First-principles data

* a-HfO₂ (6.7 OH/nm²), recoil ejection of Hf(OH) from the surface, Hf(OH) launched outward along the surface normal with 14.71 eV, all its atoms at one velocity, 6 Hf-O surface bonds, Hf 2.22 Å below the highest atom, 1.19 nm² cell at 0 K, single run, the outgoing fragment being the kicked atoms with any ligands still hanging on, minus any that broke away: r2SCAN molecular dynamics (remark: may be off, as the trajectory didn't conserve energy well; a learned potential made the glass) rise of the departing fragment at 146.52 fs 3.51 angstrom, rise of the departing fragment at 181.93 fs 4.00 angstrom, rise of the departing fragment at 214.24 fs 4.51 angstrom, rise of the departing fragment at 248.78 fs 5.02 angstrom
* ZnO(101̄0) (wurtzite), bare then modified, O ⟶ 2 Cl at 1.5 nm⁻², recoil ejection of ZnCl from the surface, Zn at z_top − 2.85 Å (z_top = highest atom), ZnCl kicked as one unit along the outward normal with its shared ligands, bonded to the surface via 2 Zn-O, 1 Zn-Cl and 2 Cl-Zn, A = 1.34 nm², T = 0 K, 6.541 eV recoil, single trajectory, fragment = kicked atoms + ligands that went with them − any that came off: r2SCAN molecular dynamics rise of the departing fragment at 165.17 fs 3.52 angstrom, rise of the departing fragment at 207.17 fs 4.02 angstrom, rise of the departing fragment at 264.17 fs 4.50 angstrom
* H-modified Cu(111) (27.3 H nm⁻² added to the bare surface), recoil ejection of Cu from the surface, kick along the outward normal to the Cu atom, which has 9 Cu-Cu and 4 Cu-H bonds to the surface and lies 0.98 Å below the highest atom, 0.66 nm² cell at 0 K, one trajectory after a recoil of 6.027 eV, the departing fragment being the kicked atoms with any ligands that hung on them, less any that have broken away: r2SCAN molecular dynamics (remark: may be off, as the trajectory didn't conserve energy well) rise of the departing fragment at 13.58 fs 0.58 angstrom, rise of the departing fragment at 24.33 fs 1.03 angstrom, rise of the departing fragment at 37.48 fs 1.56 angstrom, rise of the departing fragment at 50.68 fs 2.05 angstrom, rise of the departing fragment at 66.08 fs 2.55 angstrom, rise of the departing fragment at 83.69 fs 3.04 angstrom